Computed values

| formula | system | theory | remark | result |
|---|---|---|---|---|
| low-cristobalite SiO2(101) carrying 4.9 single silanol (≡Si–OH) sites per nm² | etch step (*CH2)SiF3 + HF(g) → *CH3 + SiF4(g) (HF breaking the last Si-C back bond), periodic slab with a lateral area of 1.63 nm² | r²SCAN+rVV10 | - | zero-point correction to the activation barrier (from the adsorbed state) -0.10 eV; zero-point correction to the transition-state energy (relative to the separated reactants) -0.03 eV; zero-point correction to the adsorption energy before reaction 0.08 eV; zero-point correction to the reaction energy (from the separated reactants to the separated products) 0.07 eV |
| Si(001)-2×1, otherwise clean | reaction AlCl2* → AlCl* + Cl* (decomposition of an adsorbed fragment; the group's Cl moves to a surface Si atom that is three or more bonds from its site) at neighbouring atoms of two dimers in one row (Si-AlCl2 and Si-Cl), periodic cell with a 2.36 nm² cross section | r²SCAN+rVV10 | the surface rearranged as it relaxed | zero-point correction to the activation barrier 0.02 eV; zero-point correction to the reaction energy 0.02 eV |
| H-covered InN(0001) | reaction Ga(C2H5)3(g) + H* → Ga(C2H5)2* + C2H6(g) (exchange with a surface group; the molecule's C atom bonds to the surface group's H atom, and the rest of the molecule stays on the surface) at a surface In atom, H on three top atoms in four, 1.30 nm² cell | r²SCAN+rVV10 | - | zero-point correction to the activation barrier (from the adsorbed state) 0.00 eV; zero-point correction to the transition-state energy (relative to the separated reactants) 0.01 eV; zero-point correction to the adsorption energy before reaction 0.01 eV; zero-point correction to the reaction energy (from the separated reactants to the separated products) 0.11 eV |